{"formula": "TeAt3", "sg": "C2/m", "xc": "r2SCAN+rVV10", "electron density of states mass [m_e]": 0.90, "effective density of conduction states at 300 K [per cm³]": 2.1e+19, "distance to the next conduction band [eV]": 0.24, "hole mass [m_e]": 0.65, "hole density of states mass [m_e]": 0.96, "effective density of valence states at 300 K [per cm³]": 2.4e+19}
{"formula": "tellurantimony (antimony(III) telluride)", "xc": "r2SCAN+rVV10", "electron density of states mass [m_e]": 0.53, "effective density of conduction states at 300 K [per cm³]": 9.7e+18, "distance to the next conduction band [eV]": 0.06, "hole mass [m_e]": 0.12, "hole density of states mass [m_e]": 0.11, "effective density of valence states at 300 K [per cm³]": 8.8e+17, "measured": "hole mass 0.34 m_e (trigonal, density-of-states)"}
{"formula": "Cs4La3SmSe8", "sg": "#166", "xc": "r2SCAN+rVV10", "electron density of states mass [m_e]": 0.90, "effective density of conduction states at 300 K [per cm³]": 2.1e+19, "distance to the next conduction band [eV]": 0.02, "hole mass [m_e]": 1.1, "hole density of states mass [m_e]": 2.1, "effective density of valence states at 300 K [per cm³]": 7.4e+19}
{"formula": "Sr3TeSe2", "sg": "#71", "xc": "r2SCAN+rVV10", "electron density of states mass [m_e]": 0.86, "effective density of conduction states at 300 K [per cm³]": 2e+19, "distance to the next conduction band [eV]": 0.50, "hole mass [m_e]": 0.59, "hole density of states mass [m_e]": 0.66, "effective density of valence states at 300 K [per cm³]": 1.3e+19}